First-principles data

AsO$_{5}$V [P4/n, tetragonal] (element: Li) was studied in r2SCAN, where its theoretical band gap once filled with Li equals 1.12 eV.